Calculated properties

compound  space group  theory  result
La3MgC4  C2/m  DFT-r2SCAN  DOS at the Fermi level 0.50 per eV per atom
C13H8Cu2N3O4  Cc  r²SCAN+rVV10  enthalpy of formation -0.21 eV atom⁻¹
Rb2GaTiCl6  C2/m  r²SCAN+U+rVV10  enthalpy of formation -1.84 eV atom⁻¹
C6H13Cl2Fe2NO11  Cc  r²SCAN+U+rVV10  NN H–O separation 0.97 angstrom; NN N–H separation 1.03 angstrom; NN H–C separation 1.09 angstrom; NN C–O separation 1.24 angstrom; NN Fe–O separation 1.93 angstrom; NN Fe–Cl separation 2.28 angstrom
Mg3Pt5  Pbam  DFT-r2SCAN  number of electrons in occupied 5d states per Pt atom 9.2; normalized first moment of the occupied Pt 5d projected density of states about E_F -3.06 eV
Mg2RhBi2  I41/amd  r²SCAN+rVV10  unscreened Drude plasma energy 3.55 eV; first (lowest) plasmon energy 14.25 eV; plasmonic quality factor −ε_1/ε_2 at 633 nm 0.24; solar-weighted absorptance of an optically thick sample 40 %; T_lum (film thickness 10 nm) 27 %; spectral width of the indefinite-permittivity range 0.00 eV
MgFe4Rh5  P4/mmm  DFT-r2SCAN  DOS at the Fermi level 0.44 per eV per atom
Ho3Rh3Ga8  Immm  DFT-r2SCAN  enthalpy of formation -0.79 eV atom⁻¹